Calculated properties

VSnS4 (space group No. 164)
functional: LDA
remark: doubtful: it includes the strain energy of another functional's geometry
ΔHf: -0.7 eV atom⁻¹

CdIn (space group R-3m)
functional: GGA-PBE
ΔHf: 0.0 eV atom⁻¹

Gd2RuNi2B6 (space group No. 65)
functional: PBE+U
ΔHf: -0.5 eV atom⁻¹

WSe3 (space group No. 129)
functional: GGA-PBE
ΔHf: 0.2 eV atom⁻¹

CoPdGeSi (space group No. 99)
functional: LDA
ΔHf: -0.4 eV atom⁻¹

Hg4Zn4S3Te5 (space group No. 156)
functional: GGA-PBE
remark: doubtful: it includes the strain energy of another functional's geometry
ΔHf: -0.3 eV atom⁻¹

Ti3IrSi4 (space group Pm)
functional: r²SCAN
ΔHf: -0.7 eV atom⁻¹

MoNb4N5 (space group No. 71)
functional: PET-MAD-S 1.6 (machine-learned potential)
ΔHf: -1.0 eV atom⁻¹